{"compound": "clean Si(001)-(2×1) with one Ge substituted at the closest like top-layer site that is not bonded to the reaction site", "system": "reaction AsH3(g) → AsH2* + H* (dissociative adsorption) at the two atoms of one dimer (bare Si and bare Si), 2.36 nm² slab cell", "method": "r2SCAN+rVV10", "remark": "this method missed its lab check on barriers", "activation energy from the adsorbed state [eV]": 0.58, "transition state energy with respect to the isolated reactants [eV]": -0.41, "reverse reaction barrier [eV]": 2.09}
{"compound": "α-cristobalite SiO2(101) with 4.9 single silanols per nm²", "system": "reaction O-SiH2(NEt2)* + H → O-SiH2(NEtCHMe)* + H2 (hydrogen abstraction by a radical; following O-H* + SiH2(NEt2)2 → O-SiH2(NEt2)* + HNEt2; the grafted Si is bonded to one O of the surface), 1.63 nm² cell", "method": "RPBE//r2SCAN+rVV10", "remark": "not checked against measurements", "activation energy from the adsorbed state [eV]": -0.01, "E_TS relative to the separated reactants [eV]": 0.08, "reverse barrier from the adsorbed products [eV]": 0.66, "maximum rise in energy from any state to a later one on the full reaction and desorption profile [eV]": 0.10}
{"compound": "(110)-oriented IrO2 with a clean surface", "system": "etch step CF4(g) → CF3 (on 1 Ir and 1 O) + F (on 1 Ir) (CF4 breaking its C-F bond), lateral cell area of 1.20 nm²", "method": "rev-vdW-DF2//r2SCAN+rVV10", "remark": "not checked against measurements; a structure isn't fully relaxed", "activation energy from the adsorbed state [eV]": 1.36, "TS energy relative to separated reactants [eV]": 1.04, "overall energy barrier (largest energy rise from any state to any later state) [eV]": 1.36}
{"compound": "hydroxylated (0001) surface of α-Al2O3 with a bridging OH density of 15.3 nm⁻²", "system": "reaction O-H* + SiMe3(NC4H8) → O-SiMe3* + pyrrolidine (first ligand exchange), 1.37 nm² slab cell", "method": "ωB97M-V//r2SCAN+rVV10", "remark": "r2SCAN+rVV10 missed its lab check on barriers", "activation energy from the adsorbed state [eV]": 2.03, "transition state energy with respect to the isolated reactants [eV]": 1.06, "reverse barrier from the adsorbed products [eV]": 2.10, "maximum uphill energy along the full pathway through desorption, from any state to any later one [eV]": 2.03}
{"compound": "Si(110), with one H on each top Si atom", "system": "etch step (*Si)(*SiH)2SiH + HF(g) → (*Si)(*SiH)2SiF + H2(g) (HF replacing H), 1.25 nm² cell", "method": "rev-vdW-DF2//r2SCAN+rVV10", "remark": "r2SCAN+rVV10 missed its lab check on barriers", "activation energy from the adsorbed state [eV]": 1.27, "barrier height relative to the separated reactants [eV]": 1.15, "reverse barrier from the adsorbed products [eV]": 2.17}
{"compound": "Mo(110) with 0.9 F per nm² on its terrace", "system": "etch step *MoO2 + *F → MoO2F(g) (the Mo is an adatom, and takes F from the terrace), 1.12 nm² cell", "method": "RPBE//r2SCAN+rVV10", "remark": "not checked against measurements", "barrier height [eV]": 0.41, "reverse barrier from the adsorbed products [eV]": 0.18}
{"compound": "slab of Ge(111) whose top-layer atoms are each capped with one H", "system": "etch step (*Ge)3GeH + HF(g) → (*Ge)2GeHF + *GeH (HF breaking the Ge-Ge back bond), periodic slab with a lateral area of 1.25 nm²", "method": "RPBE//r2SCAN+rVV10", "remark": "r2SCAN+rVV10 missed its lab check on barriers", "activation energy from the adsorbed state [eV]": 2.06, "barrier height relative to the separated reactants [eV]": 2.06, "activation energy of the reverse reaction [eV]": 1.11}
{"compound": "clean TiN (100) facet", "system": "reaction Mo(PhEt)2 → C16H19Mo* + H* (by C-H scission, on the surface's metal atoms; Mo(PhEt)2 = bis(ethylbenzene)molybdenum) at a full inhibitor layer of butylphosphonic acid (bound by BuPO3H2 → PC4H10O3* + ½ H2; 5.6 per nm²), less one molecule per cell,, lateral cell area: 1.78 nm²", "method": "rev-vdW-DF2//r2SCAN+rVV10", "remark": "not checked against measurements; from a constrained structure, not a true saddle; its electronic state is in doubt", "activation barrier from the adsorbed state [eV]": 3.67}